a-Al$_{0.8}$Si$_{0.14}$Zr$_{0.06}$O$_{1.6}$ by r²SCAN (remark: a learned potential made the glass) → static dielectric constant ε$_0$ 8.60
a-Si$_{0.68}$B$_{0.2}$P$_{0.12}$O$_{1.96}$ by r²SCAN (remark: a learned potential made the glass) → static dielectric constant ε$_0$ 3.85
a-B$_{0.61}$Si$_{0.39}$O$_x$N$_y$ (N/(N+O) = 0.11) by r²SCAN (remark: a learned potential made the glass) → static dielectric constant ε$_0$ 3.84
a-In$_{0.51}$Ga$_{0.19}$Al$_{0.15}$Sn$_{0.15}$O$_{1.575}$ by r²SCAN (remark: a learned potential made the glass) → static dielectric constant ε$_0$ 13.4